Computed values

crystal	system	functional	remark	initial-state Ga 1s core-level binding energy shift relative to the Ga average in the defect-free film [eV]	Ga 1s binding energy shift in the initial-state approximation, relative to the same atom without the defect [eV]
a-Ga2O3	Ga atom (bonded to 4 O; 3.65 Å from the defect) at an O vacancy holding one H (charge +1; as H on metal; the missing O was bonded to 3 Ga; nearest metals Ga at 1.8 Å, Ga at 2.2 Å, Ga at 2.3 Å, Ga at 3.1 Å and Ga at 3.6 Å)	r2SCAN meta-GGA	not checked against measurements; a learned potential made the glass; without the cell's charged background, about 0.2 eV higher per unit of positive charge; with the core hole its sign may differ	0.24	-0.06
amorphous In-Ga oxide (In:Ga = 1:5)	Ga atom (bonded to 5 O; 3.79 Å from the defect) at an O vacancy holding one H (charge -1; as H on metal; the missing O was bonded to 1 In and 2 Ga; nearest metals Ga at 1.6 Å, Ga at 2.0 Å, In at 2.2 Å, Ga at 3.3 Å and Ga at 3.3 Å)	r2SCAN meta-GGA	not checked against measurements; a learned potential made the glass; metals trap two of the electrons, and in HSE06 such forms are almost never as stable as charge +1; without the cell's charged background, about 0.2 eV higher per unit of positive charge; with the core hole its sign may differ	0.09	-0.15
amorphous In-Ga mixed oxide with a molar In-to-Ga ratio of 1:2	Ga atom (bonded to 4 O; 3.57 Å from the defect) at interstitial H (charge -1; as H on metal; nearest metals Ga at 1.7 Å, In at 2.1 Å, Ga at 2.5 Å, Ga at 3.1 Å and Ga at 3.4 Å)	r2SCAN meta-GGA	not checked against measurements; a learned potential made the glass; usually not the lowest form at this charge; without the cell's charged background, about 0.2 eV higher per unit of positive charge; with the core hole its sign may differ	0.02	-0.02
amorphous oxide with a metal composition of In:Ga:Zn = 1:4:1	Ga atom (neighbours O at 1.84, 1.90, 1.96 and 1.96 Å; H at 1.70 Å; nearest metal Ga at 3.20 Å; 1.7 Å from the defect) at interstitial H (charge -1; as H on metal; nearest metals Ga at 1.7 Å, Ga at 1.8 Å, Ga at 2.7 Å, Ga at 2.9 Å and Zn at 3.2 Å)	r2SCAN meta-GGA	not checked against measurements; a learned potential made the glass; usually not the lowest form at this charge; without the cell's charged background, about 0.2 eV higher per unit of positive charge; with the core hole its sign may differ	-0.36	-0.36